Simulation summary

crystal; case; functional; remark; log10[k(250 °C)/s⁻¹] for the adsorbed precursor state reacting
dried amorphous SiO2 with 1.4 × 10¹⁴ free OH/cm² and strained, exposed surface Si; reaction PH3 → PH2* + H* (opening one of the surface's Si-O bonds), 1.45 nm² surface unit cell, gas-phase pressure of 10 Pa; transition-state theory on ωB97M-V//r2SCAN+rVV10; "r2SCAN+rVV10 missed its lab check on sticking probabilities; one patch of a glass that a learned potential made; the slab has a lower form; with estimated vibrations"; 1.4
amorphous Si3N4 with surface densities of 4.3 NH2 and 4.3 NH per nm²; "reaction [C2H3O2]* + HfI4 → I* + [C2H3O2]HfI3 at a full inhibitor layer of acetic acid (bound by AcOH + NH2* → C2H3O2* + NH3; 4.3 per nm²), less one molecule per cell,, 1.16 nm² surface unit cell, gas-phase pressure of 10 Pa"; transition-state theory on rev-vdW-DF2//r2SCAN+rVV10; "not checked against measurements; its edge-sharing tetrahedra may be unusually reactive; one patch of a glass that a learned potential made; the slab has a lower form; with estimated vibrations"; -9.5
OH-terminated amorphous HfO2 (6.7 OH nm⁻²); "reaction Hf(NMe2)4 → HfC8H24N4(H)* (in which the surface's O-H bond parts, with what it took from the surface in brackets; Hf(NMe2)4 = tetrakis(dimethylamido)hafnium) at a full inhibitor layer of butylamine (bound by BuNH2 + OH* → C4H10N* + H2O; 4.2 per nm²), less one molecule per cell,, 1.19 nm² surface unit cell, gas-phase pressure of 10 Pa"; transition-state theory on optB88-vdW//r2SCAN+rVV10; "not checked against measurements; from a constrained structure, not a true saddle; one patch of a glass that a learned potential made; the top may be a constrained point on the way into the layer; with estimated vibrations"; -1.9